First-principles data

- MgV<sub>36</sub>Rh<sub>17</sub>C<sub>18</sub> in P-6m2: r²SCAN B<sub>0</sub> 250 GPa
- C15 ZrIr<sub>2</sub>: r²SCAN total magnetic moment per atom 0.00 μB per atom
- PbMg<sub>15</sub>Te<sub>8</sub>S<sub>8</sub> in C2, (201) face: r²SCAN γ<sub>surf</sub> 0.45 J/m2
- Sm<sub>2</sub>Ir<sub>2</sub>Cd in Immm, (001) face: r²SCAN γ<sub>surf</sub> 1.33 J/m2
- CaYO2(O2) in Cm: HSE06 calculated minimum vertical gap between the valence and conduction bands 2.30 eV
- clinopyroxene MgGeO<sub>3</sub>, (110) face: HSE06, as a correction to r²SCAN electron affinity (EA) from the HSE06 hybrid functional 3.59 eV, ionization potential from the HSE06 hybrid functional 8.18 eV
- TiW<sub>2</sub>Re in F-43m: r²SCAN rigidity modulus 122 GPa, Young's modulus 320 GPa
- Dy3NSe3 in Pnma: HSE06 (remark: 4f levels left out) calculated band gap E<sub>g</sub> 1.90 eV
- Ge4TeSe3 in Pmn21: HSEsol total magnetic moment per atom 0.00 μB per atom
- Ni<sub>2</sub>Sn in P6<sub>3</sub>/mmc: BEEF-vdW theoretical density 9.12 g/cc, formation energy with respect to competing phases 63 meV per atom, density of states at the Fermi energy 0.67 per eV per atom
- WGa<sub>31</sub>Sb<sub>24</sub>As<sub>8</sub> in Cm: r²SCAN+rVV10 (remark: the magnetic order is undecided) maximum atomic magnetic moment μ<sub>max</sub> 0.56 μB, magnetisation μ<sub>0M</sub> 0.01 T, energetic preference for ferromagnetism over the lowest-lying alternative ordering 0.0 meV per magnetic atom
- CaZnSe2 in Pmn21, (010) surface: DD-RSH-CAM, as a correction to r²SCAN+rVV10 (remark: about 2.3 eV more on a face of like energy) electron affinity (EA) from the DD-RSH-CAM hybrid functional 1.32 eV, E<sub>vac</sub> − E<sub>VBM</sub> (DD-RSH-CAM, lowest-energy surface) 4.35 eV
- YNiSi in Pnma, (101) face: r²SCAN (remark: on (101), next to Ni and Y) dissociative chemisorption energy of H<sub>2</sub> with fragments on neighbouring sites at the r²SCAN level -1.13 eV
- Mg3Au2Zn in Cmmm: r²SCAN total magnetic moment per atom 0.00 μB per atom
- Cu<sub>3</sub>VTe<sub>2</sub>Se<sub>2</sub> in Cmm2: r²SCAN+rVV10 theoretical density 5.88 g/cc, formation energy with respect to competing phases 2 meV per atom, cohesive energy (E<sub>coh</sub>) 3.86 eV/atom
- Fe<sub>2</sub>Ge<sub>3</sub>O<sub>8</sub> in C2/m, (100) face: the study of adsorption in HSE06+D4 (starting from r²SCAN's structures) E<sub>ads</sub> of CO (HSE06+D4) -0.74 eV, E<sub>ads</sub> of H<sub>2</sub>O (HSE06+D4) -0.84 eV, E<sub>ads</sub>(CO) − E<sub>ads</sub>(H<sub>2</sub>O) (HSE06+D4) 0.09 eV
- Tl<sub>24</sub>Zn<sub>7</sub>SnCl<sub>40</sub> in Cm, spin-paired calculation: HSEsol theoretical density 5.66 g/cc
- Ga2Si2O7 in P21/c: HSE06 calculated band gap E<sub>g</sub> 5.80 eV
- AlSiTe<sub>3</sub> in P-31m: HSE06 formation enthalpy -0.36 eV/atom
- Tl2SnO3 in Pnma: r²SCAN hydrogenic donor binding energy 14.7 meV, effective donor Bohr radius a<sub>D</sub> 25.5 Å, static dielectric constant for point-charge screening 19.2
- Ba<sub>2</sub>InO<sub>3</sub>F in P4/nmm: r²SCAN+rVV10 total magnetic moment per atom 0.00 μB per atom
- Be<sub>2</sub>GeSiN<sub>4</sub> in I-4: r²SCAN+rVV10 electron band mass 0.39 m_e
- MgZn<sub>4</sub>S<sub>5</sub> in Cmc2<sub>1</sub>, (530) face: r²SCAN γ<sub>surf</sub> 0.52 J/m2
- epsilon-Ag2V4O11 in C2/m: HSE06 calculated minimum vertical gap between the valence and conduction bands 2.11 eV
- ZnAlON in Pmn2<sub>1</sub>: r²SCAN formation enthalpy -1.70 eV/atom
- Ti<sub>3</sub>GaN in Cmcm, (130) face: RPBE adsorption energy of atomic hydrogen at the GGA-RPBE level -1.04 eV
- BeSnP2 in I-42d, Cu on Sn's site: r²SCAN, against HSE06's band edges acceptor ionization energy ΔE<sub>A</sub> from the valence band edge 0.39 eV
- Cu2ZnSnTe2S2 in C2: r²SCAN+rVV10 B<sub>0</sub> 66 GPa
- Y<sub>2</sub>O<sub>2</sub>(CN<sub>2</sub>) in P-3m1: HSE06 total magnetic moment per atom 0.00 μB per atom
- TlSbTe<sub>2</sub> in R-3m: r²SCAN+rVV10 Wulff shape elongation 1, flatness of the equilibrium crystal shape 1.07, area-weighted mean surface energy from the Wulff construction 0.34 J/m2, 5 nm particle formation energy -0.154 eV/atom, sphericity of the equilibrium crystal shape 0.96
- In4Se3S2 in C2/m: r²SCAN+rVV10 B<sub>0</sub> 51 GPa
- Ni<sub>2</sub>Mn<sub>3</sub>O<sub>8</sub> in R-3m, (0001) face: r²SCAN+U (remark: may be polar) γ<sub>surf</sub> 1.32 J/m2